First-principles data

Crystal; Symmetry; Method; Result
Ca2GaGe; P21/m; DFT (r2SCAN); ρλ along the worst axis 66.1 ×10⁻¹⁶ Ω m²
ScB9N; R-3m; DFT (r2SCAN); ρλ along the worst axis 55.7 ×10⁻¹⁶ Ω m²
MgTa2Co2; P4/mbm; DFT (r2SCAN); ρλ along the worst axis 34.7 ×10⁻¹⁶ Ω m²
ytterbium(II) fluoride; P42/mnm; DFT (r2SCAN); "ρλ along the worst axis 69.9 ×10⁻¹⁶ Ω m²; current spin polarization 21 %"
CaMgAu6; P4/mmm; DFT (r2SCAN); ρλ along the worst axis 10.5 ×10⁻¹⁶ Ω m²
Au6Sn12Ge; R-3; DFT (r2SCAN); ρλ along the worst axis 26.0 ×10⁻¹⁶ Ω m²
TaNb4In; C2/m; DFT (r2SCAN); ρλ along the worst axis 19.4 ×10⁻¹⁶ Ω m²
ScPtIn; Pnma; DFT (r2SCAN); ρλ along the worst axis 26.7 ×10⁻¹⁶ Ω m²
Pd8Al2Sb; C2/m; DFT (r2SCAN); ρλ along the worst axis 15.5 ×10⁻¹⁶ Ω m²
La3Rh3Sn; Cmcm; DFT (r2SCAN); ρλ along the worst axis 29.3 ×10⁻¹⁶ Ω m²
TiMn2Al5; I4/mmm; DFT (r2SCAN); "ρλ along the worst axis 51.2 ×10⁻¹⁶ Ω m²; current spin polarization -13 %"
SrAg3Ga3; P21/m; DFT (r2SCAN); ρλ along the worst axis 26.3 ×10⁻¹⁶ Ω m²
Ti2Ge; P63/mmc; DFT (r2SCAN); ρλ along the worst axis 316 ×10⁻¹⁶ Ω m²
ZnGa5Al; P4/mmm; DFT (r2SCAN); ρλ along the worst axis 10.2 ×10⁻¹⁶ Ω m²
Mg4IrPd2; R-3m; DFT (r2SCAN); ρλ along the worst axis 17.2 ×10⁻¹⁶ Ω m²
Ru5PdGa6; Immm; DFT (r2SCAN); ρλ along the worst axis 13.8 ×10⁻¹⁶ Ω m²
La8Co2Pt3; C2/m; DFT (r2SCAN); ρλ along the worst axis 31.5 ×10⁻¹⁶ Ω m²
ScZnGaSn; Pmmm; DFT (r2SCAN); ρλ along the worst axis 12.1 ×10⁻¹⁶ Ω m²
LaFeGeN; P4/nmm; DFT (r2SCAN); "ρλ along the worst axis 59.7 ×10⁻¹⁶ Ω m²; current spin polarization 48 %"
Pt3Zn; I4/mmm; DFT (r2SCAN); ρλ along the worst axis 39.7 ×10⁻¹⁶ Ω m²
Sc2Co3Al9; Cmcm; DFT (r2SCAN); ρλ along the worst axis 33.5 ×10⁻¹⁶ Ω m²
Rh2Ti4S9; P-3c1; DFT (r2SCAN); ρλ along the worst axis 106 ×10⁻¹⁶ Ω m²
TmCuSb2; P4/nmm; DFT (r2SCAN); ρλ along the worst axis 52.0 ×10⁻¹⁶ Ω m²
Ba3InP; C2/m; r2SCAN+rVV10; "ρλ along the worst axis 323 ×10⁻¹⁶ Ω m²; current spin polarization 25 %"